Computed values

formula	symmetry	system	method	remark	lattice thermal conductivity at 300 K (1e17 defects/cm³) [W/(m K)]	lattice thermal conductivity at 300 K (1e18 defects/cm³) [W/(m K)]	lattice thermal conductivity at 300 K (1e19 defects/cm³) [W/(m K)]	lattice thermal conductivity at 300 K (1e20 defects/cm³) [W/(m K)]
3C-SiC	F-43m	In_C defect, q = +1, 2 unpaired spins, without phonon-carrier scattering	r²SCAN + T-matrix and Boltzmann transport	this method missed its lab check on dopants that give free carriers; the defect's scattering is probably a little low; leaves out scattering by the defect's spin or reorientation; may not be converged in the phonon mesh; rough, as its electronic state depends on the k-points	500	463	328	138